rev-vdW-DF2 predicts that WReS4 [P-6m2] has a lattice constant a of 3.181 Å, a lattice constant c of 12.21 Å, a density of 7.735 g/cm³ and a mean distance to the nearest neighbour of 2.411 Å.
PBE+D3(BJ) predicts that TaMoS4 [P-6m2] has a lattice constant a of 3.228 Å, a lattice constant c of 12.01 Å, a density of 6.208 g/cm³, a mean distance to the nearest neighbour of 2.433 Å, a shortest distance from Mo to its first shell of neighbours of 2.416 Å and a longest distance from Mo to its first shell of neighbours of 2.416 Å.
PBE+D3(BJ) gives YLaC₂I₂ [No. 8] a lattice constant a of 7.386 Å, a lattice constant b of 3.969 Å, a lattice constant c of 10.55 Å, a density of 5.441 g/cm³, a mean distance to the nearest neighbour of 2.301 Å and a β of the conventional cell of 93.55 °.
DFT (PBEsol) predicts that ZnCd₅S₆ [No. 156] (under biaxial strain of +0.5% in the (0001) plane) has a lattice constant a of 4.079 Å, a lattice constant c of 19.91 Å, a density of 4.746 g/cm³, a mean distance to the nearest neighbour of 2.474 Å, a shortest distance from S to its first shell of neighbours of 2.324 Å and a longest distance from S to its first shell of neighbours of 2.528 Å.